Within DFT-PBEsol, Cd2Zn3SeSTe3 (Cm) is found to have a mixing energy relative to Cd$_2$Zn$_3$S$_2$Te$_3$ and Cd$_2$Zn$_3$Se$_2$Te$_3$ in the R3m structure of -0.296 meV/atom.
Within DFT-PBEsol, a neutral Hf-on-Rh antisite defect (Hf$_{\mathrm{Rh}}$) in Hf1 Ir1 Mn1 Rh1 (F$\bar{4}$3m) (32 atoms/cell) is found to have an avg. 1NN radial relaxation around the defect (+ outward, − inward) of 0.032 Å and a largest displacement of a host atom of 0.084 Å.
A 2D sheet of Ga4 S1 Se3 (Cm) (1-layer-thick film) was studied in rev-vdW-DF2, where its E$_f$ equals -0.6 eV atom⁻¹.
Within DFT-PBEsol, a neutral Ga vacancy (V$_{\mathrm{Ga}}$) (site 3 of 4) in As1 Ga3 Sb2 (Pmm2) (24-atom cell, chemical potentials of the pure elements) (remark: doubtful) is found to have a defect formation enthalpy ΔH$_f$ of 2.2 eV.
Within DFT-r2SCAN, Co substituting for Mg in AlB2-type MgB2 (P6/mmm) (1 in 8) is found to have a substitution energy E$_{sub}$ of 0.7 eV.
Ca1 Ga1 Ge1 Rh2 (I4mm) was studied in MACE-MPA-0 (machine-learned potential), where its elastic tensor component C$_{44}$ equals 36.93 GPa, its ν (Hill average) equals 0.287, its polycrystalline longitudinal sound velocity equals 4.347 km/s, its transverse elastic wave velocity in the polycrystal equals 2.374 km/s and its elastic Debye temperature θ$_D$ equals 297.6 K.
MgCrO4 (C2/m) was studied in PBE0, where its calculated maximum gap around the Fermi energy equals 4.662 eV and its calculated occupied-unoccupied gap equals 4.662 eV.
Ir4 Sn6 Zr1 (001) (I$\bar{4}$2m) (4.8 Å slab) was studied in DFT (LDA) (remark: doubtful: it includes the strain energy of another functional's geometry), where its surface energy per unit area equals 1.5 J m⁻².
Hg3 S2 Se1 (010) (Cmc2$_1$) (7.3 Å slab) was studied in DFT-PBEsol, where its electron affinity χ equals 4.8 eV.
Within rVV10, a 2D sheet of F2 O6 P2 Ti1 (P$\bar{3}$m1) (1-layer-thick film) is found to have an electron band mass of 0.99 m_0.
Within DFT-PBEsol, a substitutional Ga impurity at the Al site (Ga$_{\mathrm{Al}}$) (site 1 of 3) in Al4 In3 Mg1 Sr2 (P$\bar{4}$m2) (substituted fraction x = 1/16) is found to have a DOS within ~0.4 eV of E$_F$ of 0.286 states/eV per atom.
Within DFT-HSE06, Au5 Hf1 (100) (C2/m) (17.6 Å slab) is found to have a calculated bandgap energy of 0.0 eV.
Sn substituting for Sb (3-fold site) in YSb4Te7 (P-3m1) (1 in 12) was studied in r2SCAN+rVV10, where its DOS within ~0.4 eV of E$_F$ equals 0.345 states/eV per atom.
Within optB86b-vdW, Ni1 Rh2 Ru7 (P3m1) is found to have a DOS within ~0.4 eV of E$_F$ of 1.038 states/eV per atom.
Within HSEsol, a film, in (100) orientation, of Al1 Ba1 Ga1 Te4 (~8 Å thick, indexed on the ordered crystal's axes) is found to have a calculated bandgap energy of 2.3 eV.
Within DFT-PBEsol, Mg2 S1 Se4 Zn3 (11$\bar{2}$0) (R3m) (4.0 Å slab) is found to have an electron affinity χ of 3.5 eV.
Co substituting for Ni in Pu2Ni2Sn (P4/mbm) (12.5% Co) was studied in DFT-PBEsol (remark: not the ground state; doubtful: differences from other cells or methods may come from unequal k-meshes, smearings or other settings), where its net spin magnetization integrated over the cell equals 39.63 Bohr magnetons.
A substitutional Sn impurity at the Ga site (Sn$_{\mathrm{Ga}}$) (6-fold site) in Ga3 La1 Ni1 (I4mm) (substituted fraction x = 1/15) was studied in DFT-r2SCAN, where its DOS within ~0.4 eV of E$_F$ equals 0.436 states/eV per atom.
Within DFT-PBEsol, Al2 In1 N3 (Cm) is found to have an E$_f$ of -0.9 eV atom⁻¹.
Within DFT-HSE06, a neutral Ga-on-Sb antisite defect (Ga$_{\mathrm{Sb}}$) in Ga1 In2 P1 Sb2 (I$\bar{4}$m2) (30-atom cell, chemical potentials of the pure elements) (remark: doubtful: it includes the strain energy of another functional's geometry) is found to have a defect formation enthalpy ΔH$_f$ of 1.6 eV.
LaYbS3 (Cmcm) was studied in DFT-r2SCAN, where its G$_{Hill}$ equals 39.26 GPa, its polycrystalline Young's modulus (Hill) equals 101.3 GPa, its ν (Hill average) equals 0.290, its polycrystalline longitudinal sound velocity equals 4.816 km/s, its transverse elastic wave velocity in the polycrystal equals 2.620 km/s and its elastic Debye temperature θ$_D$ equals 302.9 K.
A neutral W vacancy (Vac$_{\mathrm{W}}$) (site 3 of 3) in C1 N4 V2 W3 (P3m1) (40 atoms/cell) was studied in r2SCAN+SOC, where its DOS within ~0.4 eV of E$_F$ equals 0.199 states/eV per atom.
A film, in (111) orientation, of Rh3 Ti1 (around 13 angstroms thick, outermost rhodium swapped out for iridium) was studied in DFT-HSE06, where its DOS within ~0.2 eV of E$_F$ equals 0.637 states/eV per atom.
A neutral O vacancy (site 2 of 3) in CoGeO3 (C2/c) (40-atom cell) was studied in DFT-HSE06, where its calculated maximum gap around the Fermi energy equals 3.181 eV, its calculated occupied-unoccupied gap equals 3.181 eV, its net spin magnetization integrated over the cell equals 24 Bohr magnetons and its maximum local spin moment equals 2.710 Bohr magnetons.